According to PBEsol, a neutral vacant aluminum site (Va<sub>Al</sub>) in cubic aluminum nitride AlN [F-43m] (calculated in a cell of 32 atoms) has a net spin moment of the cell of 3 μB and a largest spin moment on one atom of 0.422 μB. According to r2SCAN, a neutral I vacancy (site 2 of 2) in TlGeI3 [Cmcm] (30-atom cell) (remark: doubtful) has a net spin moment of the cell of 0.500 μB and a largest spin moment on one atom of 0.064 μB. According to rev-vdW-DF2, molybdenum substituting for rhenium (Mo<sub>Re</sub>) in tetragonal ReNCl<sub>4</sub> [I4] (1/4 substitution) has a net spin moment of the cell of 0.998 μB and a largest spin moment on one atom of 0.153 μB. According to PBE, aluminum substituting for nickel (Al<sub>Ni</sub>) in tetragonal barium nickel sulfide BaNiS<sub>2</sub> [P4/nmm] (x_Al = 25%) (remark: doubtful) has a net spin moment of the cell of 2.392 μB and a largest spin moment on one atom of 0.719 μB. At the r2SCAN level, a neutral vacant gallium site (Va<sub>Ga</sub>) in orthorhombic magnesium scandium gallium oxide MgScGaO<sub>4</sub> [Imma] (calculated in a cell of 28 atoms) shows a net spin moment of the cell of 3.001 μB and a largest spin moment on one atom of 0.432 μB. At the PBEsol level, In substituting for Zn (site 1 of 2) in 4H-ZnS [P63mc] (1 in 16) (remark: doubtful: the moment doesn't fit the electron count, so bands are partly filled on this k-mesh) shows a net spin moment of the cell of 0.669 μB and a largest spin moment on one atom of 0.166 μB. At the PBEsol level, a neutral Cd vacancy in Cd4Se3S [P-43m] (32-atom cell) (remark: doubtful: the moment doesn't fit the electron count, so bands are partly filled on this k-mesh) shows a net spin moment of the cell of 0.806 μB and a largest spin moment on one atom of 0.073 μB. At the vdW-DF-cx level, a neutral fluorine interstitial (F<sub>i</sub>) in trigonal K<sub>2</sub>GeF<sub>6</sub> [P-3] (calculated in a cell of 27 atoms) shows a net spin moment of the cell of 1 μB and a largest spin moment on one atom of 0.603 μB.